First-principles data

PET-OMat-S (machine-learned potential) run on TaNbMo3 [#160] finished: V/N = 17 Å³/atom